Relaxed structures from a DFT study of interstitial O near the interface of amorphous HfO2 on amorphous InGaZnO4

They can include metastable forms and reference structures, such as a clean host or a free molecule. Learned potentials proposed many of the starting structures, and made any amorphous part.

A periodic cell (Ga20Hf40In20O161Zn20), relaxed in HSE06:
261
Lattice="11 0 0 0 11 0 0 0 26.3517" pbc="T T T"
O 7.872 1.153 0.115
O 6.047 8.465 0.147
In 1.679 9.393 0.325
O 4.384 5.806 0.42
O 5.07 0.165 0.537
Ga 0.851 4.338 0.617
O 3.435 8.402 0.733
Zn 5.151 2.099 0.922
In 9.619 2.123 0.901
O 10.386 5.645 0.897
O 0.124 8.041 1.161
O 7.679 9.812 1.502
Zn 6.954 7.546 1.647
O 7.189 5.46 1.652
O 1.848 5.36 1.835
O 0.631 2.852 1.862
In 4.866 9.643 1.879
In 9.709 9.576 1.912
Zn 7.303 0.673 2.054
In 1.828 1.112 2.124
O 3.551 2.32 2.098
In 3.615 6.657 2.144
O 0.874 10.265 2.116
Ga 8.979 5.486 2.241
Ga 0.569 6.644 2.372
O 8.752 7.472 2.392
O 9.298 0.773 2.626
O 6.325 2.396 2.564
O 9.121 3.594 2.577
O 5.289 7.81 2.844
Zn 2.922 3.938 2.852
Zn 6.174 4.315 2.866
O 1.936 7.657 3.07
O 3.364 10.839 3.068
O 5.939 10.882 3.351
O 4.504 5.005 3.458
Zn 4.674 1.469 3.579
O 10.402 5.832 3.594
In 0.08 3.693 3.766
Ga 1.326 9.177 3.862
Zn 8.124 2.577 3.987
O 10.331 9.286 4.014
O 1.012 1.367 4.155
O 2.851 10.269 4.283
O 1.915 4.151 4.505
O 7.559 5.954 4.525
In 9 7.539 4.535
In 10.165 0.471 4.576
In 5.605 7.162 4.817
Ga 6.816 10.357 4.835
O 7.181 8.61 5.013
O 6.745 3.283 5.133
O 8.155 0.643 5.25
O 9.893 2.842 5.211
O 3.533 6.699 5.169
O 3.822 2.167 5.28
In 3.628 4.645 5.565
O 1.506 8.725 5.688
In 2.079 0.953 5.91
Ga 7.218 4.838 5.943
O 5.875 0.124 6.231
Zn 5.449 2.188 6.194
O 5.602 5.605 6.37
Ga 2.853 7.792 6.436
O 10.989 10.948 6.429
O 9.724 7.523 6.509
O 4.639 8.429 6.757
Zn 10.966 8.989 6.763
Ga 10.498 3.13 6.926
Ga 7.736 0.937 7.103
O 10.947 4.831 7.422
Ga 4.794 10.148 7.359
O 0.986 2.111 7.515
O 8.265 4.869 7.458
O 3.04 10.773 7.45
O 3.3 4.382 7.604
Ga 9.611 6.138 7.671
O 6.488 2.172 7.778
O 9.159 2.17 7.805
Zn 5.54 6.959 7.778
O 2.102 7.233 8.04
O 8.503 10.551 8.032
Zn 1.659 5.297 8.117
In 10.407 0.485 8.43
O 7.188 7.28 8.709
O 0.478 9.544 8.715
O 5.728 10.416 8.879
In 7.753 3.432 8.997
Ga 2.286 10.085 9.043
Zn 2.013 2.34 9.125
In 7.482 9.224 9.25
Ga 4.201 4.506 9.328
O 4.51 6.416 9.327
O 10.138 6.702 9.371
Zn 5.494 1.315 9.471
O 3.944 2.645 9.555
Ga 2.813 7.198 9.841
O 3.524 8.981 9.822
O 6.098 4.457 10.035
Ga 10.792 8.39 10.032
O 2.036 0.513 10.095
O 2.375 5.297 10.075
O 10.096 0.951 10.396
O 7.152 1.902 10.351
In 6.327 6.603 10.591
O 9.2 9.107 10.617
O 8.971 3.962 10.655
Ga 9.61 5.686 10.838
O 1.305 7.877 10.928
O 1.39 2.758 10.964
O 6.395 8.817 11.028
Ga 4.76 9.741 11.098
O 4.92 0.56 11.235
In 8.357 0.616 11.386
Zn 0.665 0.623 11.532
In 3.367 1.845 11.532
Ga 1.744 4.42 11.673
O 8.181 6.46 11.656
Zn 6.818 3.32 11.754
O 0.001 5.172 11.911
O 3.547 3.915 12.126
O 4.882 6.704 12.085
In 9.877 3.222 12.495
O 0.365 9.936 12.522
In 8.604 8.443 12.587
O 4.119 9.306 12.761
O 7.994 2.123 12.914
Ga 4.552 5.17 12.915
Ga 1.114 8.283 12.861
O 8.105 10.485 13.039
O 10.826 1.553 13.19
O 2.66 1.006 13.286
O 6.256 4.42 13.253
O 10.431 7.486 13.315
O 2.023 6.674 13.396
Zn 5.494 8.116 13.408
O 1.212 3.922 13.596
Zn 7.747 5.821 13.768
O 7.269 7.671 13.901
O 9.404 4.606 14.004
Zn 10.391 10.694 13.958
Hf 0.234 5.732 14.12
Zn 3.264 10.296 14.119
Hf 1.483 2.121 14.453
Hf 7.488 0.933 14.642
O 4.261 5.435 14.748
O 1.847 8.816 14.731
O 5.703 2.212 15.105
Hf 3.012 7.113 15.221
O 4.745 8.154 15.29
Hf 5.698 4.193 15.421
O 9.05 10.871 15.378
O 0.73 0.296 15.507
O 8.498 2.34 15.723
O 7.359 5.195 15.733
O 6.148 10.796 15.731
O 2.929 2.58 15.842
O 1.658 5.665 15.796
O 0.168 2.769 15.934
O 10.222 6.006 15.915
O 3.393 10.691 16.024
Hf 9.213 4.261 16.202
Hf 4.569 1.206 16.525
Hf 10.068 1.142 16.574
Hf 5.879 8.983 16.721
Hf 1.363 9.698 16.69
O 7.566 8.029 16.927
O 2.456 7.827 17.114
O 10.853 8.237 17.14
O 5.426 4.254 17.366
Hf 0.641 6.387 17.433
Hf 1.8 3.315 17.469
O 10.919 4.316 17.643
O 10.519 10.578 17.818
O 5.142 7.371 17.898
O 5.885 1.441 18.044
O 8.354 4.587 17.984
Hf 6.779 6.063 18.144
Hf 9.081 8.729 18.129
O 9.378 1.96 18.292
O 3.504 2.244 18.255
O 2.308 10.232 18.331
O 2.139 5.117 18.539
O 5.146 9.888 18.477
O 1.069 1.943 18.643
O 8.012 10.379 18.571
Hf 3.6 8.47 18.978
Hf 5.238 3.181 19.154
O 8.156 7.156 19.19
Hf 9.867 3.763 19.304
O 10.63 6.098 19.323
Hf 9.702 0.398 19.629
Hf 6.343 0.22 19.724
Hf 2.591 0.81 19.664
O 5.889 5.252 19.715
O 1.712 7.74 19.658
O 10.017 8.888 19.979
O 6.865 2.48 20.163
O 4.586 1.248 20.365
Hf 1.415 5.74 20.36
O 0.551 0.128 20.598
O 8.698 4.763 20.57
O 4.293 7.565 20.635
O 3.027 9.89 20.596
O 9.754 2.17 20.731
O 0.476 4.003 20.713
O 4.194 3.809 20.796
O 8.134 0.158 20.917
Hf 9.288 6.706 20.898
Hf 0.857 9.085 20.988
O 2.303 1.954 21.376
O 6.006 9.91 21.419
Hf 4.694 5.707 21.581
Hf 7.52 3.555 21.709
O 0.203 7.022 21.733
Hf 0.416 2.212 21.856
O 7.923 7.842 21.855
O 2.57 5.926 21.985
Hf 4.213 9.219 22.235
Hf 4.141 2.302 22.318
O 6.528 5.216 22.298
Hf 7.914 9.786 22.389
O 2.092 8.69 22.594
O 10.042 9.55 22.597
O 4.082 0.209 22.843
O 6.176 2.421 22.886
O 8.977 5.693 22.864
O 5.099 7.4 23.07
O 8.736 2.885 23.179
O 4.159 4.272 23.211
Hf 1.556 6.967 23.434
O 0.606 0.812 23.467
O 0.43 3.381 23.49
Hf 7.257 6.755 23.543
O 8.498 0.141 24.049
O 7.216 8.799 24.112
O 3.247 2.067 24.283
Hf 9.726 4.405 24.254
Hf 10.407 10.408 24.37
O 3.971 9.268 24.49
Hf 7.334 2.016 24.551
O 0.113 6.033 24.594
O 6.106 0.358 24.67
O 2.981 6.381 24.698
Hf 4.101 0.227 24.886
O 5.887 5.901 24.875
O 0.636 8.659 24.925
Hf 1.221 2.035 25.009
Hf 3.998 4.424 25.156
O 8.477 6.453 25.262
Hf 4.602 7.477 25.318
O 8.212 3.683 25.465
O 5.56 3.165 25.739
Hf 10.159 7.306 25.836
Hf 7.308 10.04 25.784
O 10.703 3.338 25.862
O 2.241 3.722 25.912
O 9.305 9.267 25.869
O 10.805 0.77 25.959
O 2.351 0.376 26.131
Zn 6.883 4.883 26.185

A periodic cell (Ga20Hf40In20O161Zn20, charge -1, net moment 1 μB), relaxed in HSE06:
261
Lattice="11 0 0 0 11 0 0 0 26.3517" pbc="T T T"
O 7.932 1.125 0.046
O 6.056 8.473 0.064
O 4.355 5.792 0.313
In 1.691 9.373 0.253
O 5.184 0.145 0.481
O 3.421 8.342 0.592
Ga 0.854 4.333 0.721
O 10.357 5.606 0.783
In 9.637 2.091 0.938
Zn 5.191 2.065 1.024
O 0.174 7.971 1.13
O 7.231 5.477 1.514
Zn 6.928 7.504 1.541
O 7.688 9.841 1.486
In 4.833 9.61 1.799
O 0.673 2.787 1.938
In 9.688 9.47 1.886
O 0.704 10.317 1.858
In 1.882 1.056 1.958
O 1.795 5.399 1.951
In 3.584 6.646 2.041
Zn 7.26 0.627 2.107
Ga 9.014 5.537 2.142
O 3.627 2.169 2.263
O 8.718 7.453 2.307
O 6.572 2.469 2.412
Ga 0.661 6.794 2.496
O 9.245 3.713 2.574
O 9.191 0.968 2.735
Zn 6.195 4.304 2.652
O 5.301 7.797 2.711
O 3.19 10.458 2.803
O 2.017 7.855 3.084
Zn 3.233 3.784 3.205
O 4.643 5.194 3.232
O 5.875 10.829 3.418
O 10.432 5.949 3.594
Ga 1.654 9.62 3.591
Zn 4.255 0.92 3.751
Zn 8.182 2.536 3.794
In 0.1 3.852 3.756
O 10.202 9.236 3.935
O 1.176 0.513 4.122
O 7.6 5.801 4.461
In 8.988 7.529 4.513
In 10.141 0.318 4.606
O 1.927 4.107 4.59
In 5.652 6.882 4.577
O 4.487 3.198 4.877
Ga 6.779 10.209 4.893
O 7.099 8.437 4.96
O 3.581 6.701 5.104
O 10.291 2.587 5.178
O 8.194 0.364 5.32
O 7.222 2.978 5.371
O 1.984 9.322 5.457
O 3.717 1.239 5.561
In 3.49 4.769 5.834
Ga 7.255 4.699 5.912
Zn 5.462 2.094 6.109
In 1.894 0.466 6.166
Ga 2.947 7.959 6.233
O 5.635 5.514 6.344
O 5.977 10.979 6.385
O 9.826 7.444 6.454
O 10.895 10.673 6.538
O 4.648 8.435 6.842
Zn 0.299 8.723 6.764
Ga 10.616 3.013 6.935
Ga 7.718 0.942 7.057
O 0.008 4.726 7.472
O 8.257 4.903 7.476
O 1.714 7.398 7.471
Ga 4.802 10.123 7.515
Ga 9.699 6.058 7.61
O 0.946 1.867 7.653
Zn 5.558 6.925 7.701
O 6.416 2.138 7.803
O 9.165 2.142 7.753
O 3.103 4.434 7.796
O 3.053 10.638 7.775
O 8.4 10.627 8.192
Zn 1.61 5.622 8.264
In 10.349 0.377 8.475
O 7.159 7.278 8.718
In 7.772 3.405 8.927
O 0.533 9.538 8.892
O 5.662 10.36 9.11
Zn 2.031 2.264 9.167
O 4.489 6.408 9.287
O 10.231 6.646 9.349
In 7.5 9.186 9.291
Ga 2.312 9.955 9.329
Ga 4.162 4.517 9.378
Zn 5.499 1.353 9.482
O 3.929 2.65 9.617
O 6.071 4.459 10.065
Ga 10.847 8.316 10.094
O 3.59 8.875 10.066
O 2.372 5.413 10.229
O 2.148 0.45 10.332
O 7.163 1.952 10.332
O 10.069 0.934 10.438
O 8.975 3.949 10.61
In 6.305 6.577 10.55
Ga 3.142 7.131 10.6
O 9.227 9.005 10.627
Ga 9.589 5.668 10.796
O 1.347 2.748 10.964
O 1.345 7.903 11.091
O 6.459 8.748 11.128
Ga 4.897 9.833 11.103
O 5.056 0.652 11.364
In 8.301 0.651 11.382
Zn 0.632 0.636 11.571
In 3.385 1.814 11.587
O 8.146 6.415 11.633
Zn 6.751 3.348 11.715
Ga 1.687 4.381 11.7
O 10.955 5.182 11.927
O 4.546 6.723 11.915
O 3.497 3.888 12.176
In 9.822 3.234 12.465
In 8.542 8.438 12.552
O 0.269 9.969 12.576
O 4.203 9.4 12.784
O 7.919 2.165 12.915
Ga 4.458 5.201 12.908
Ga 1.022 8.34 12.962
O 8.078 10.504 13.036
O 10.766 1.591 13.217
O 6.18 4.518 13.187
O 2.638 1.024 13.343
O 1.985 6.709 13.447
O 10.362 7.49 13.358
Zn 5.496 8.229 13.461
O 1.184 3.938 13.609
Zn 7.745 5.798 13.723
O 7.205 7.631 13.857
Zn 10.25 10.737 13.948
O 9.376 4.605 14.001
Hf 0.205 5.739 14.122
Zn 3.269 10.323 14.144
Hf 1.428 2.13 14.467
Hf 7.417 0.984 14.634
O 4.244 5.517 14.73
O 1.831 8.866 14.737
O 5.653 2.269 15.094
Hf 2.974 7.152 15.254
O 4.703 8.213 15.313
Hf 5.667 4.248 15.408
O 8.958 10.899 15.396
O 0.668 0.334 15.508
O 8.437 2.372 15.715
O 7.338 5.216 15.692
O 6.079 10.843 15.718
O 2.879 2.622 15.849
O 1.638 5.68 15.818
O 0.103 2.808 15.937
O 10.193 6.029 15.908
O 3.344 10.742 16.051
Hf 9.188 4.281 16.192
Hf 4.522 1.264 16.533
Hf 10.006 1.172 16.56
Hf 1.319 9.758 16.703
Hf 5.84 9.043 16.752
O 7.52 8.063 16.917
O 2.404 7.875 17.124
O 10.808 8.279 17.112
O 5.386 4.308 17.341
Hf 0.598 6.432 17.427
Hf 1.771 3.371 17.471
O 10.89 4.358 17.644
O 10.498 10.621 17.795
O 5.105 7.429 17.9
O 5.866 1.498 18.032
O 8.314 4.62 17.954
Hf 6.758 6.12 18.131
Hf 9.047 8.774 18.113
O 9.338 1.98 18.282
O 3.481 2.295 18.253
O 2.26 10.29 18.343
O 2.111 5.168 18.534
O 5.109 9.951 18.485
O 7.968 10.418 18.538
O 1.04 2.015 18.661
Hf 3.556 8.529 18.995
Hf 5.233 3.236 19.149
O 8.143 7.201 19.177
Hf 9.846 3.76 19.285
O 10.603 6.17 19.297
Hf 9.698 0.41 19.628
Hf 6.331 0.277 19.724
Hf 2.572 0.868 19.677
O 5.851 5.317 19.683
O 1.681 7.799 19.67
O 9.992 9.026 19.938
O 6.853 2.54 20.173
Hf 1.387 5.79 20.348
O 4.577 1.302 20.357
O 8.651 4.775 20.496
O 0.554 0.188 20.596
O 4.272 7.622 20.628
O 3.024 9.954 20.591
O 9.752 2.189 20.713
O 0.422 4.065 20.715
O 4.177 3.856 20.772
O 8.121 0.196 20.897
Hf 9.269 6.676 20.881
Hf 0.81 9.147 21.006
O 2.29 2.024 21.377
O 6.009 9.944 21.408
Hf 4.677 5.752 21.566
Hf 7.545 3.595 21.737
O 0.165 7.056 21.711
O 7.949 7.848 21.829
Hf 0.398 2.256 21.866
O 2.554 5.963 21.949
Hf 4.204 9.27 22.229
Hf 4.146 2.364 22.309
O 6.516 5.254 22.252
Hf 7.925 9.792 22.356
O 10.089 9.576 22.545
O 2.086 8.729 22.571
O 4.077 0.273 22.827
O 8.95 5.616 22.803
O 6.196 2.471 22.891
O 5.091 7.437 23.043
O 8.801 2.869 23.158
O 4.156 4.311 23.183
O 0.616 0.835 23.438
Hf 1.541 7.002 23.408
O 0.449 3.413 23.509
Hf 7.27 6.764 23.525
O 8.535 0.141 23.986
O 7.255 8.813 24.069
O 3.263 2.14 24.281
Hf 9.724 4.429 24.289
O 3.987 9.321 24.45
Hf 10.423 10.419 24.353
Hf 7.412 1.975 24.512
O 0.107 6.047 24.529
O 6.142 0.357 24.59
O 2.961 6.39 24.633
O 5.908 5.92 24.823
Hf 4.143 0.279 24.865
O 0.64 8.657 24.88
Hf 1.209 2.07 24.997
Hf 3.953 4.393 25.148
O 8.518 6.434 25.173
Hf 4.593 7.474 25.247
O 8.182 3.678 25.412
O 5.488 3.165 25.802
Hf 10.18 7.284 25.818
O 9.314 9.255 25.848
Hf 7.309 10.058 25.771
O 10.822 0.781 25.899
O 10.706 3.323 25.901
O 2.222 3.719 25.976
O 2.396 0.413 26.117
Zn 6.802 4.808 26.124

A periodic cell (Ga20Hf40In20O161Zn20, charge -2), relaxed in HSE06:
261
Lattice="11 0 0 0 11 0 0 0 26.3517" pbc="T T T"
O 7.976 1.125 0.01
O 6.076 8.444 0.069
O 4.312 5.792 0.281
In 1.705 9.374 0.251
O 5.244 0.107 0.483
O 3.41 8.305 0.575
Ga 0.832 4.304 0.714
O 10.328 5.585 0.716
In 9.683 2.021 0.962
Zn 5.283 2.043 1.106
O 0.132 7.961 1.125
O 7.27 5.422 1.467
Zn 6.913 7.41 1.534
O 7.723 9.847 1.482
In 4.848 9.541 1.771
O 0.713 10.31 1.824
O 0.733 2.726 1.906
In 9.703 9.461 1.888
In 1.955 1.025 2.011
O 1.697 5.378 1.966
Ga 9.041 5.47 2.104
In 3.541 6.552 2.051
Zn 7.283 0.584 2.236
O 3.758 2.027 2.387
O 8.698 7.392 2.352
O 6.682 2.461 2.477
O 9.36 3.668 2.543
Ga 0.619 6.799 2.495
O 9.24 0.895 2.733
O 5.294 7.736 2.687
Zn 6.375 4.342 2.848
O 3.186 10.344 2.791
O 4.667 5.171 3.15
O 2.003 7.812 3.069
O 5.902 10.685 3.44
Zn 3.685 3.531 3.538
O 10.437 5.897 3.61
Ga 1.612 9.559 3.595
In 0.32 3.841 3.733
Zn 4.261 0.659 3.844
Zn 8.341 2.558 3.821
O 10.281 9.15 3.911
O 1.176 0.443 4.094
O 7.415 5.486 4.358
In 5.625 6.797 4.549
In 8.998 7.446 4.494
In 10.16 0.252 4.595
O 2.145 3.955 4.644
O 7.109 8.299 4.976
Ga 6.786 10.086 4.95
O 10.435 2.567 5.128
O 3.548 6.686 5.093
O 5.087 3.547 5.163
O 8.239 0.164 5.312
O 3.584 1.225 5.502
O 7.578 2.718 5.548
O 1.944 9.279 5.465
Ga 6.935 4.424 5.866
In 3.599 4.792 5.933
In 1.849 0.442 6.176
Ga 2.937 7.941 6.236
Zn 5.143 1.991 6.252
O 5.926 10.986 6.337
O 5.649 5.679 6.437
O 9.789 7.404 6.433
O 10.875 10.648 6.538
Zn 0.277 8.69 6.749
O 4.613 8.479 6.843
Ga 7.711 1.166 6.856
Ga 10.62 3.024 6.9
O 8.119 4.882 7.429
O 10.944 4.744 7.455
O 1.698 7.405 7.488
Ga 4.765 10.162 7.508
Ga 9.562 6.017 7.584
O 0.919 1.864 7.666
Zn 5.593 7.048 7.74
O 6.327 2.189 7.794
O 9.178 2.194 7.754
O 3.022 10.672 7.8
O 3.056 4.452 7.854
O 8.3 10.771 8.142
Zn 1.539 5.63 8.253
In 10.271 0.399 8.45
O 7.194 7.356 8.749
In 7.743 3.436 8.905
O 0.502 9.569 8.892
O 5.606 10.39 9.117
Zn 2.006 2.29 9.168
O 4.476 6.47 9.303
O 10.187 6.644 9.319
In 7.49 9.291 9.257
Ga 2.275 9.988 9.341
Ga 4.134 4.566 9.416
Zn 5.485 1.386 9.472
O 3.905 2.683 9.637
O 6.03 4.516 10.102
Ga 10.815 8.319 10.056
O 3.552 8.916 10.096
O 7.135 2.009 10.323
O 2.367 5.443 10.255
O 2.138 0.48 10.355
O 10.036 0.957 10.432
In 6.296 6.638 10.549
O 8.927 3.982 10.628
Ga 3.127 7.166 10.6
O 9.212 9.039 10.604
Ga 9.563 5.695 10.789
O 1.319 2.782 10.972
O 1.303 7.914 11.075
O 6.457 8.807 11.123
Ga 4.882 9.876 11.097
O 5.063 0.69 11.377
In 8.261 0.7 11.367
Zn 0.601 0.67 11.553
In 3.38 1.841 11.587
O 8.131 6.45 11.642
Zn 6.755 3.413 11.705
Ga 1.673 4.41 11.709
O 10.931 5.212 11.924
O 4.537 6.767 11.934
O 3.48 3.913 12.201
In 9.811 3.264 12.46
In 8.513 8.479 12.522
O 0.27 10.006 12.577
O 4.194 9.441 12.785
O 7.901 2.202 12.912
Ga 4.454 5.232 12.904
Ga 0.998 8.367 12.942
O 8.072 10.546 13.025
O 10.751 1.621 13.219
O 6.175 4.555 13.203
O 2.64 1.063 13.352
O 1.964 6.742 13.436
O 10.338 7.527 13.357
Zn 5.478 8.256 13.449
O 1.159 3.972 13.613
Zn 7.735 5.846 13.729
O 7.195 7.679 13.857
Zn 10.227 10.763 13.931
O 9.357 4.636 14.001
Hf 0.182 5.778 14.114
Zn 3.252 10.354 14.141
Hf 1.415 2.159 14.46
Hf 7.403 1.011 14.621
O 4.229 5.542 14.731
O 1.82 8.894 14.734
O 5.643 2.294 15.091
Hf 2.961 7.181 15.242
O 4.693 8.238 15.31
Hf 5.657 4.274 15.4
O 8.943 10.918 15.386
O 0.663 0.359 15.502
O 8.427 2.394 15.705
O 7.324 5.251 15.703
O 6.07 10.867 15.715
O 2.868 2.645 15.85
O 1.623 5.713 15.803
O 0.09 2.827 15.936
O 10.179 6.053 15.909
O 3.335 10.769 16.052
Hf 9.181 4.299 16.184
Hf 9.997 1.186 16.545
Hf 4.518 1.287 16.532
Hf 5.838 9.06 16.743
Hf 1.317 9.783 16.697
O 7.516 8.073 16.908
O 2.401 7.894 17.119
O 10.807 8.298 17.103
O 5.379 4.317 17.337
Hf 0.596 6.453 17.419
Hf 1.767 3.383 17.471
O 10.888 4.375 17.639
O 10.499 10.637 17.778
O 8.309 4.622 17.944
O 5.106 7.445 17.892
O 5.869 1.513 18.032
Hf 6.755 6.13 18.114
Hf 9.043 8.782 18.103
O 9.328 1.981 18.27
O 3.481 2.306 18.255
O 2.257 10.305 18.343
O 2.11 5.182 18.523
O 5.11 9.966 18.479
O 7.964 10.425 18.524
O 1.035 2.032 18.663
Hf 3.556 8.545 18.994
Hf 5.242 3.25 19.151
O 8.143 7.208 19.168
Hf 9.846 3.751 19.27
O 10.6 6.195 19.284
Hf 9.706 0.409 19.618
Hf 6.335 0.287 19.719
Hf 2.575 0.879 19.681
O 5.845 5.333 19.669
O 1.68 7.812 19.666
O 9.992 9.059 19.919
O 6.86 2.562 20.181
Hf 1.381 5.8 20.337
O 4.584 1.31 20.358
O 8.645 4.771 20.465
O 0.564 0.193 20.588
O 4.273 7.631 20.622
O 3.038 9.969 20.589
O 9.769 2.185 20.691
O 0.411 4.08 20.71
O 4.178 3.862 20.767
O 8.127 0.196 20.886
Hf 9.265 6.657 20.871
Hf 0.802 9.158 21.005
O 2.293 2.034 21.382
O 6.017 9.943 21.4
Hf 4.673 5.76 21.559
O 0.157 7.054 21.698
Hf 7.566 3.614 21.752
O 7.964 7.837 21.828
Hf 0.396 2.266 21.873
O 2.553 5.966 21.931
O 6.508 5.261 22.24
Hf 4.209 9.278 22.235
Hf 4.159 2.37 22.311
Hf 7.93 9.781 22.343
O 10.115 9.56 22.523
O 2.091 8.736 22.56
O 4.096 0.28 22.833
O 8.93 5.566 22.778
O 6.221 2.478 22.893
O 5.088 7.436 23.036
O 8.867 2.836 23.119
O 4.161 4.308 23.178
O 0.626 0.832 23.426
Hf 1.541 7.005 23.395
O 0.473 3.416 23.514
Hf 7.257 6.761 23.528
O 8.562 0.13 23.944
O 7.242 8.823 24.053
O 3.272 2.14 24.278
Hf 9.731 4.421 24.282
Hf 10.438 10.4 24.34
Hf 7.481 1.936 24.474
O 0.104 6.045 24.493
O 4.005 9.332 24.456
O 6.168 0.361 24.581
O 2.956 6.391 24.602
O 5.91 5.915 24.829
Hf 4.173 0.29 24.879
O 0.657 8.649 24.873
Hf 1.22 2.05 25.001
Hf 3.931 4.377 25.149
O 8.525 6.46 25.131
O 8.132 3.698 25.314
Hf 4.584 7.461 25.253
Hf 10.181 7.283 25.789
O 9.312 9.247 25.812
Hf 7.308 10.057 25.785
O 10.851 0.737 25.88
O 5.422 3.157 25.873
O 10.679 3.279 25.895
O 2.192 3.725 25.951
O 2.436 0.422 26.131
Zn 6.734 4.732 26.135
